{"formula": "EuRbPO4", "sg": "No. 62", "xc": "r2SCAN shifted to the HSE06 gap", "refractive index at long wavelengths": 1.70, "electronic permittivity": 2.87, "refractive index at 589 nm": 1.72, "birefringence at long wavelengths": 0.012, "birefringence at 589 nm": 0.012, "Abbe number": 46}
{"formula": "Na4FeH6", "sg": "P4/mnc", "xc": "r2SCAN shifted to the HSE06 gap", "refractive index at long wavelengths": 1.70, "electronic permittivity": 2.90, "refractive index at 589 nm": 1.75, "birefringence at long wavelengths": 0.015, "birefringence at 589 nm": 0.019, "Abbe number": 21}
{"formula": "CrBaF5", "sg": "No. 15", "xc": "r2SCAN+U shifted to the HSE06 gap", "refractive index at long wavelengths": 1.47, "electronic permittivity": 2.16, "refractive index at 589 nm": 1.48, "birefringence at long wavelengths": 0.032, "birefringence at 589 nm": 0.033, "Abbe number": 72}
{"formula": "AgHoSe2", "sg": "No. 109", "xc": "r2SCAN shifted to the HSE06 gap", "refractive index at long wavelengths": 2.74, "electronic permittivity": 7.53, "refractive index at 589 nm": 3.03, "birefringence at long wavelengths": 0.118, "birefringence at 589 nm": 0.161, "onset of direct absorption at 1 per μm [eV]": 2.62}
{"formula": "Nb2Rb2P2S11", "sg": "No. 11", "xc": "r2SCAN+rVV10 shifted to the HSE06 gap", "refractive index at long wavelengths": 2.30, "electronic permittivity": 5.31, "refractive index at 589 nm": 2.45, "birefringence at long wavelengths": 0.159, "birefringence at 589 nm": 0.198, "onset of direct absorption at 1 per μm [eV]": 2.77}
{"formula": "TiK3Br6", "sg": "No. 14", "xc": "r2SCAN+U+rVV10 shifted to the HSE06 gap", "refractive index at long wavelengths": 1.77, "electronic permittivity": 3.13, "refractive index at 589 nm": 1.82, "birefringence at long wavelengths": 0.015, "birefringence at 589 nm": 0.019, "Abbe number": 19}
{"formula": "YSmBr3", "sg": "No. 12", "xc": "r2SCAN+rVV10 shifted to the HSE06 gap", "refractive index at long wavelengths": 2.76, "electronic permittivity": 7.59, "refractive index at 589 nm": 2.39, "birefringence at long wavelengths": 0.284, "birefringence at 589 nm": 0.713, "onset of direct absorption at 1 per μm [eV]": 1.27}
{"formula": "ordered Mg0.5Hg0.5Te", "sg": "No. 122", "xc": "r2SCAN+rVV10 shifted to the HSE06 gap", "refractive index at long wavelengths": 2.73, "electronic permittivity": 7.47, "refractive index at 589 nm": 3.19, "birefringence at long wavelengths": 0.011, "birefringence at 589 nm": 0.031, "onset of direct absorption at 1 per μm [eV]": 1.66}
{"formula": "Ga2HgSrCl8", "sg": "No. 148", "xc": "r2SCAN+rVV10 shifted to the HSE06 gap", "refractive index at long wavelengths": 1.78, "electronic permittivity": 3.17, "refractive index at 589 nm": 1.82, "birefringence at long wavelengths": 0.025, "birefringence at 589 nm": 0.028, "Abbe number": 30}
{"formula": "C3H9NO3S", "sg": "No. 19", "xc": "r2SCAN+rVV10 shifted to the HSE06 gap", "refractive index at long wavelengths": 1.58, "electronic permittivity": 2.51, "refractive index at 589 nm": 1.60, "birefringence at long wavelengths": 0.018, "birefringence at 589 nm": 0.018, "Abbe number": 77}
{"formula": "VTiO4", "sg": "No. 31", "xc": "r2SCAN+U shifted to the HSE06 gap", "refractive index at long wavelengths": 2.30, "electronic permittivity": 5.28, "refractive index at 589 nm": 2.42, "birefringence at long wavelengths": 0.153, "birefringence at 589 nm": 0.185, "onset of direct absorption at 1 per μm [eV]": 2.82}
{"formula": "Cu2TmGdO4", "sg": "No. 164", "xc": "r2SCAN shifted to the HSE06 gap", "refractive index at long wavelengths": 2.08, "electronic permittivity": 4.34, "refractive index at 589 nm": 2.17, "birefringence at long wavelengths": 0.142, "birefringence at 589 nm": 0.182, "Abbe number": 16}
{"formula": "C3H6S4", "sg": "P21/c", "xc": "r2SCAN+rVV10 shifted to the HSE06 gap", "refractive index at long wavelengths": 1.97, "electronic permittivity": 3.88, "refractive index at 589 nm": 2.02, "birefringence at long wavelengths": 0.112, "birefringence at 589 nm": 0.135, "Abbe number": 27}
{"formula": "RhNa2F5", "sg": "No. 63", "xc": "r2SCAN shifted to the HSE06 gap", "refractive index at long wavelengths": 1.54, "electronic permittivity": 2.37, "refractive index at 589 nm": 1.59, "birefringence at long wavelengths": 0.187, "birefringence at 589 nm": 0.296, "Abbe number": 9.5}
{"formula": "RhNa2F8", "sg": "No. 12", "xc": "r2SCAN shifted to the HSE06 gap", "refractive index at long wavelengths": 1.69, "electronic permittivity": 2.87, "refractive index at 589 nm": 1.80, "birefringence at long wavelengths": 0.185, "birefringence at 589 nm": 0.211, "onset of direct absorption at 1 per μm [eV]": 2.19}
{"formula": "Ba2BiNpO6", "sg": "C2/m", "xc": "r2SCAN shifted to the HSE06 gap", "refractive index at long wavelengths": 2.16, "electronic permittivity": 4.67, "refractive index at 589 nm": 2.23, "birefringence at long wavelengths": 0.030, "birefringence at 589 nm": 0.035, "Abbe number": 20}